Computed values

Q: What does r²SCAN+rVV10 with HSE06 band edges give for interstitial hydrogen (H_i) in monoclinic LaBi3Te6 in P2_1/m, #11 (growth conditions giving the lowest defect formation energy)?
A: The ΔEf(q = +1) with the Fermi energy at the VBM is 1.09 eV and the ΔEf(q = -1) with the Fermi energy at the VBM is 2.43 eV.

Task: estimate the r²SCAN+rVV10 with HSE06 band edges result for O on N's site in AgC3N2H6S in P-1 (site 2i at 0.4 0.26 0.93, in equilibrium with the phases into which the crystal would decompose) (remark: further charges may be stable).
Answer: ΔEf(q = +1) with the Fermi energy at the VBM -0.43 eV, ΔEf(q = 0) with the Fermi energy at the VBM 1.82 eV and ΔEf(q = -1) with the Fermi energy at the VBM 4.04 eV